| crystal | space group | case | functional | remark | result |
|---|---|---|---|---|---|
| intermetallic Hf5In3 | P4/mmm, no. 123 | (110) facet, film thickness 10.9 Å | r2SCAN+D3(BJ) | - | mean density of states in a window of roughly ±0.2 eV centred on EF 0.936 states/eV per atom |
| calcium magnesium vanadium oxide CaMg6VO8 | P4/mmm, no. 123 | neutral oxygen monovacancy (next to 5 Mg and 1 V), 32-site supercell | PBEsol | doubtful: the moment doesn't fit the electron count, so bands are partly filled on this k-mesh | computed widest gap in the density of states around EF 1.214 eV; computed energy separation between the highest filled and lowest empty states 0.000 eV |
| intermetallic AuCu2 | I41/amd, no. 141 | - | HSE06 | - | computed band-gap energy 0.00 eV |
| intermetallic Pt6Ni2Al | - | (001) thin film, around 8 Å in thickness, indices relative to the ordered structure's axes, outermost Pt exchanged for Ir | HSE06 | doubtful | E_vac − EF 5.05 eV |
| intermetallic La4RhPd | P4/mcc, no. 124 | (101) facet, film thickness 4.7 Å | WC | - | computed band-gap energy 0.00 eV |
| scandium aluminum nitride Sc4Al3N7 | Cm, no. 8 | neutral scandium monovacancy (site 2 of 4), 42-site supercell | HISS | - | computed energy separation between the highest filled and lowest empty states 0.000 eV; maximum local spin moment 0.712 μB |
| Ni3AsS | - | (010) film, about 13 Å thick (on the ordered crystal's own axes) | PBEsol | - | E_vac − EF 4.78 eV |
| MgHfZr6 | P4/mmm | Mn substituting for Zr (next to 4 Hf and 8 Zr), 1 in 24 | HSE06 | - | mean density of states in a window of roughly ±0.4 eV centred on EF 0.900 states/eV per atom; spin polarisation of the electronic states near the Fermi level 1.06 %; maximum local spin moment 4.479 μB |
| WO2Cl2 | Cc | sheet, 1 layer | rVV10 | doubtful | hole effective mass (harmonic mean over directions) 1.625 m0 |
| Mg6Rh2Pd | P-3m1 | (0001) surface, 16.9 Å film | LDA | - | computed band-gap energy 0.00 eV |
| LaSc2Al3 | P4/mmm | (110) surface, 7.3 Å film | mBEEF | - | mean density of states in a window of roughly ±0.2 eV centred on EF 0.957 states/eV per atom |
| Sc2VIr5B2 | P4/mbm | Mn substituting for Ir (4-fold site), 1 in 20 | r2SCAN+rVV10 | - | mean density of states in a window of roughly ±0.4 eV centred on EF 0.321 states/eV per atom; spin polarisation of the electronic states near the Fermi level 52.34 %; maximum local spin moment 1.105 μB |
| hafnium zirconium indium nitride HfZr3In4N8 | I4mm, no. 107 | - | r²SCAN | - | mean atomic volume 12.4 Å3/atom |
| IrSiTe | P21/c, no. 14 | (001) facet, film thickness 5.8 Å | PBEsol | - | γ_surf 1.15 J m⁻² |
| hafnium platinum oxide HfPt2O6 | P-31m, no. 162 | - | SevenNet-0 (machine-learned potential) | - | E_f -1.46 eV per atom |
| magnesium yttrium copper silicide Mg3Y3CuSi2 | P-62m, no. 189 | - | PBEsol | without LO-TO splitting | ω_max(Γ) 303 cm-1 |
| intermetallic Ti3Cu2Al4 | C2/m, no. 12 | (001) facet, film thickness 6.8 Å | HSE06 | - | mean density of states in a window of roughly ±0.2 eV centred on EF 0.406 states/eV per atom |
| intermetallic Ta2Ru3Al | P4/mmm, no. 123 | (101) facet, film thickness 5.9 Å | AM05 | - | computed band-gap energy 0.00 eV |
| Hg4TeSO8 | P2, no. 3 | 2D slab, thickness of 2 layers | HSE06@PBE | doubtful | IP 9.00 eV |
| MoIr3 | P63/mmc | Cu substituting for Ir, 1 in 18 | N12 | doubtful: it includes the strain energy of another functional's geometry | substitution energy 1.04 eV |
| intermetallic CoNi2 | I41/amd, no. 141 | (001) facet, film thickness 20.7 Å | MEAM (force field) | - | γ_surf 1.99 J m⁻² |
| intermetallic Ba5Ga | P4/mmm, no. 123 | - | LDA | - | mean density of states in a window of roughly ±0.2 eV centred on EF 1.262 states/eV per atom |
| vanadium ruthenium telluride VRu3Te6 | R-3, no. 148 | - | PBEsol | - | mean density of states in a window of roughly ±0.4 eV centred on EF 0.500 states/eV per atom; G_VRH 53.92 GPa; aggregate Young's modulus Y (VRH) 135.7 GPa; elastic tensor component C11 160.1 GPa; elastic tensor component C12 61.65 GPa; elastic tensor component C13 66.01 GPa |
| Nb2WS4Se2 | - | antimony substituting for selenium in a sheet, substituted fraction x = 1/8 | vdW-DF3-opt2 | doubtful: it includes the strain energy of another functional's geometry | substitution energy 1.63 eV |
| intermetallic Ti2Ga | Cmcm, no. 63 | (001) facet, film thickness 6.8 Å | PBEsol | - | mean density of states in a window of roughly ±0.2 eV centred on EF 1.466 states/eV per atom |
| intermetallic Hf2RhZn | P4/mmm, no. 123 | - | PBEsol+DMFT | - | highest long-lived on-site d-electron moment in the paramagnetic (PM) phase 0.078 μB; highest instantaneous on-site magnetic moment of the d electrons 1.231 μB; quasiparticle mass renormalization 1.038 |
| BeZnCuGaS4 | I-4, no. 82 | - | LDA | doubtful: it includes the strain energy of another functional's geometry | energy of mixing ΔE_mix (reference states: Be2CuGaS4 and Zn2CuGaS4, both in space group I-42m) -5.520 meV atom⁻¹ |
| HfGe3O8 | P2/m, no. 10 | neutral oxygen monovacancy (site 1 of 4), 48 atoms per supercell, pure elements as reference | PBEsol | - | E_form 4.64 eV |
| Pb8Te | I4/mmm | - | PET-MAD-S 1.6 (machine-learned potential) | without LO-TO splitting | ω_max(Γ) 71 cm-1 |
| VNi2Zn | Cmmm | - | r²SCAN | - | mean density of states in a window of roughly ±0.4 eV centred on EF 0.684 states/eV per atom; G_VRH 90.47 GPa; aggregate Young's modulus Y (VRH) 235.0 GPa; Poisson's ratio (Hill) 0.299; longitudinal sound speed in the polycrystalline material 6.133 km s⁻¹; polycrystalline transverse sound velocity 3.286 km s⁻¹ |
| intermetallic YRh2Sn | I4/mmm, no. 139 | - | PBEsol | - | mean density of states in a window of roughly ±0.2 eV centred on EF 0.380 states/eV per atom; Fermi velocity averaged over the Fermi surface 5.578 10⁵ m/s; G_VRH 55.70 GPa; aggregate Young's modulus Y (VRH) 149.1 GPa; elastic tensor component C11 208.6 GPa; elastic tensor component C12 115.2 GPa |
| La2Sc2O4SeS | Amm2, no. 38 | - | SevenNet-0 (machine-learned potential) | - | maximum phonon frequency at Γ (simulation cell) 597.1 cm-1 |